DFT results

- LuFeC2 (#38): r2SCAN plasma frequency 3.33 eV, rms Fermi velocity 3.44 ×10⁵ m/s, resistivity times mean free path 17.3 ×10⁻¹⁶ Ω m², lowest plasma frequency 2.41 eV, highest plasma frequency 4.20 eV, resistivity times mean free path along best axis 12.3 ×10⁻¹⁶ Ω m²
- Ba4GaO (Pmn21): r2SCAN formation energy -1.06 eV/atom
- La2GeSe (P4/mmm): r2SCAN+rVV10 absorption of a small sphere in water (400 to 700 nm) 17 μm²/μm³, absorption of a small sphere in water (700 to 1350 nm) 10 μm²/μm³
- MgNi2Zn2 (#127): r2SCAN states at the Fermi level 0.33 per eV per atom